* Sc4La3BiO12 in P1, +2% biaxial strain in the (001) plane, other dimensions held: PET-MAD-S 1.6 (machine-learned potential) E_strained − E_unstrained 9.480 meV per atom, average in-plane normal stress (+ tensile, − compressive) 5.321 GPa
* α-lithium oxide, (110) in-plane biaxial strain of -4.5%: PBEsol E_strained − E_unstrained 23.70 meV per atom, average in-plane normal stress (+ tensile, − compressive) -10.61 GPa
* yttrium nickel borocarbide (YNi2B2C) in I4/mmm, #139, (100) in-plane biaxial strain of -1.2%: CHGNet 0.3.0 (machine-learned potential) E_strained − E_unstrained 1.381 meV per atom, average in-plane normal stress (+ tensile, − compressive) -1.690 GPa
* Li5CuO4 in C2/m, -1.5% biaxial strain in the (100) plane: PBEsol+U E_strained − E_unstrained 2.000 meV per atom, average in-plane normal stress (+ tensile, − compressive) -2.345 GPa
* BeCN2 in I-4m2, #119, uniaxial strain ∥ [001]: -2%: r2SCAN E_strained − E_unstrained 4.916 meV per atom, axial stress under uniaxial loading (tensile positive) -7.967 GPa
* Sr2CdAsSb in Cmc21, #36, (010) in-plane biaxial strain of +1.5%: r2SCAN E_strained − E_unstrained 3.546 meV per atom, average in-plane normal stress (+ tensile, − compressive) 1.179 GPa
* hafnium tungstate (HfW2O8) in P-3m1, #164, (0001) in-plane biaxial strain of +0.8%: r2SCAN+D3(BJ)-ATM+SOC E_strained − E_unstrained 0.782 meV per atom, average in-plane normal stress (+ tensile, − compressive) 0.972 GPa
* Bi2OS2 in P4/nmm, #129, sheared by +4.5% between the [001] and [100] axes: PET-OMat-S+D3(BJ) (machine-learned potential) E_strained − E_unstrained 2.054 meV per atom, stress in shear 0.672 GPa
* B1 aluminum nitride, (001) in-plane biaxial strain of +1%: r2SCAN E_strained − E_unstrained 2.436 meV per atom, average in-plane normal stress (+ tensile, − compressive) 4.882 GPa
* AcAgOSe in P4/nmm, +1.5% biaxial strain in the (110) plane: PBEsol E_strained − E_unstrained 3.407 meV per atom, average in-plane normal stress (+ tensile, − compressive) 1.744 GPa
* 2H-silicon carbide in P63mc, #186, uniaxial strain ∥ [11-20]: +1%: PBEsol E_strained − E_unstrained 1.460 meV per atom, axial stress under uniaxial loading (tensile positive) 4.651 GPa
* BN in F-43m, +2.4% uniaxial strain along [001], other dimensions held: optB88-vdW E_strained − E_unstrained 7.904 meV per atom, axial stress under uniaxial loading (tensile positive) 18.36 GPa